Q: What does MACE-MPA-0 (machine-learned potential) give for the Fe-Co-Ni compound FeCo2Ni2 in No. 160 (+0.75% biaxial strain parallel to (0001))?
A: The energy relative to the unstrained cell is 1.475 meV/atom and the mean in-plane stress, positive in tension is 2.771 GPa.

Q: What does PET-OMat-S (machine-learned potential) give for the Zr-Cu-Sn compound ZrCu2Sn in No. 194 (-1.2% biaxial strain parallel to (0001))?
A: The energy relative to the unstrained cell is 3.589 meV/atom and the mean in-plane stress, positive in tension is -2.817 GPa.

Task: estimate the optPBE-vdW result for Sn2HgZnCu4Se6Te2 in No. 8 (+3% [010] uniaxial strain).
Answer: energy relative to the unstrained cell 3.449 meV/atom and uniaxial stress, positive in tension 1.415 GPa

Task: estimate the PET-OMat-S (machine-learned potential) result for the La-Ga compound LaGa2 in No. 191 (+1% [1-100] uniaxial strain).
Answer: energy relative to the unstrained cell 0.868 meV/atom and uniaxial stress, positive in tension 1.159 GPa

Q: What does MACE-MPA-0 (machine-learned potential) give for Ag2SrGeS2Se2 in No. 1 (-1% biaxial strain parallel to (010))?
A: The energy relative to the unstrained cell is 0.824 meV/atom and the mean in-plane stress, positive in tension is -0.535 GPa.

Task: estimate the HSE06 result for IrMn3Ag2 in Pm (-2% biaxial strain in the (001) plane) (remark: doubtful).
Answer: energy relative to the unstrained cell 5.312 meV/atom and mean in-plane stress, positive in tension -2.441 GPa

Q: What does rev-vdW-DF2 give for SnClI in No. 62 (+1% [010] uniaxial strain)?
A: The energy relative to the unstrained cell is 0.233 meV/atom and the uniaxial stress, positive in tension is 0.245 GPa.

Q: What does PET-OMat-S (machine-learned potential) give for hafnium zirconate in No. 115 (+2.4% equibiaxial strain in (001), other strain components zero)?
A: The energy relative to the unstrained cell is 22.32 meV/atom and the mean in-plane stress, positive in tension is 12.33 GPa.

Task: estimate the MACE-MPA-0 (machine-learned potential) result for the potassium ytterbium bromide KYbBr3 in No. 221 (-0.75% biaxial strain parallel to (111)).
Answer: energy relative to the unstrained cell 0.433 meV/atom and mean in-plane stress, positive in tension -0.250 GPa

Q: What does HSE06 give for dibarium silicate in No. 11 (-3.6% equibiaxial strain in (100), other strain components zero) (remark: doubtful: two programs disagree under PBEsol)?
A: The energy relative to the unstrained cell is 20.39 meV/atom.

Q: What does GAM give for In3GaAs2Sb2 in Pmm2 (+1.5% biaxial strain in the (001) plane)?
A: The energy relative to the unstrained cell is 2.665 meV/atom and the mean in-plane stress, positive in tension is 0.884 GPa.

Q: What does PET-MAD-S 1.6 (machine-learned potential) give for Ba2NaO6At in No. 225 (-1.2% [001] uniaxial strain)?
A: The energy relative to the unstrained cell is 0.970 meV/atom and the uniaxial stress, positive in tension is -1.803 GPa.

Q: What does SevenNet-l3i5+D3(BJ) (machine-learned potential) give for C12H8O4S4 in No. 20 (+1.2% biaxial strain parallel to (001))?
A: The energy relative to the unstrained cell is 0.475 meV/atom and the mean in-plane stress, positive in tension is 0.538 GPa.

Task: estimate the MACE-MPA-0 (machine-learned potential) result for antiperovskite SnBa3O in No. 221 (+3% [001] uniaxial strain).
Answer: energy relative to the unstrained cell 5.144 meV/atom and uniaxial stress, positive in tension 1.575 GPa

Q: What does EAM (force field) give for the Co-Pt-Cu compound CoPtCu5 in No. 8 (+2% biaxial strain parallel to (001))?
A: The energy relative to the unstrained cell is 7.079 meV/atom and the mean in-plane stress, positive in tension is 4.591 GPa.

Task: estimate the LDA result for hexagonal lanthanum sesquioxide in No. 164 (+2% equibiaxial strain in (11-20), other strain components zero).
Answer: energy relative to the unstrained cell 11.00 meV/atom and mean in-plane stress, positive in tension 5.234 GPa

Q: What does PET-OMat-S (machine-learned potential) give for the barium calcium copper phosphide BaCaCu8P4 in No. 12 (-0.75% biaxial strain parallel to (100))?
A: The energy relative to the unstrained cell is 0.871 meV/atom and the mean in-plane stress, positive in tension is -1.120 GPa.

Q: What does PET-OMat-S (machine-learned potential) give for Zn2Cd3Se3Te2 in No. 8 (-2.25% strain along the [100] axis, no transverse cell relaxation)?
A: The energy relative to the unstrained cell is 3.709 meV/atom and the uniaxial stress, positive in tension is -1.778 GPa.

Q: What does PET-OMat-S (machine-learned potential) give for the Sr-Au-In compound SrAuIn in No. 62 (+2.25% biaxial strain parallel to (001))?
A: The energy relative to the unstrained cell is 3.269 meV/atom and the mean in-plane stress, positive in tension is 0.763 GPa.

Q: What does PET-MAD-S 1.6 (machine-learned potential) give for HfTiZr2Ta4Ge4 in P4mm (+1% uniaxial strain along [100])?
A: The energy relative to the unstrained cell is -0.194 meV/atom and the uniaxial stress, positive in tension is -0.274 GPa.

Task: estimate the MACE-MPA-0 (machine-learned potential) result for the W-Co-Ni compound W2Co3Ni3 in No. 155 (+0.75% biaxial strain parallel to (0001)).
Answer: energy relative to the unstrained cell 1.566 meV/atom and mean in-plane stress, positive in tension 2.778 GPa

Q: What does r²SCAN+D3(BJ) give for massicot (plumbous oxide) (+1.6% [001] uniaxial strain)?
A: The energy relative to the unstrained cell is 1.299 meV/atom and the uniaxial stress, positive in tension is 1.373 GPa.

Task: estimate the SevenNet-0 (machine-learned potential) result for the Ti-Ni-Al compound TiNi4Al5 in No. 123 (-2% biaxial strain parallel to (001)).
Answer: energy relative to the unstrained cell 3.196 meV/atom and mean in-plane stress, positive in tension -2.026 GPa

Task: estimate the r²SCAN result for the Zn-Cu compound Zn7Cu in No. 69 (-1.5% biaxial strain parallel to (010)) (remark: doubtful).
Answer: energy relative to the unstrained cell 2.324 meV/atom